Simulation summary

Within DFT-r2SCAN, the Sn-vacancy pair (SnSi–VSi) in alpha-quartz silica in No. 154 (charge 0, atom: O with 1 Si at 1.58 Å and 1 Sn at 1.91 Å, 1.9 Å from the defect) is found to have a QTAIM atomic charge of O in the ground state of -1.46 e and a change in O Bader charge relative to the perfect crystal of 0.16 e. Within r²SCAN on r²SCAN+rVV10 geometries, an O atom (in C6H18HfN3O3; bonded to H and O; donating an H bond to O) of the adsorbed product of the step O-Hf(NMe2)3* + O3 → O-Hf(NMe2)2(NMeCH2-OOOH)* (earlier: Hf(NMe2)4 binds at O-H and loses NMe2 as HNMe2) on OH-terminated m-HfO2(-111) (terminal OH: 2.3 nm⁻², bridging OH: 2.3 nm⁻²) (surface concentration Γ = 0.76 nm⁻²) (remark: the product may have lower forms) is found to have a Q_Bader of O (ground state) of -0.59 e. A surface O atom (bonded to H, and to C of the adsorbate; donating an H bond to O; 1.1 Å below the adsorbate-free surface's top heavy atom) beside reacted C2H2 (turned into C2H3O (with OH from the slab, on Al)) on OH-terminated amorphous Al2O3 (7.2 OH nm⁻²) (surface concentration Γ = 0.90 nm⁻²) was studied in r²SCAN on r²SCAN+rVV10 geometries (remark: one small patch, and a learned potential made the glass; the surface is metastable, as it has a lower form; other products may be lower), where its Q_Bader of O (ground state) equals -1.26 e and its q_Bader(O) with the core hole (hole charge included) equals -0.82 e.